PBE predicts that the (100) surface of Ta3B2 [P4/mbm] (9.3 Å film) has a surface formation energy of 3.32 J m⁻².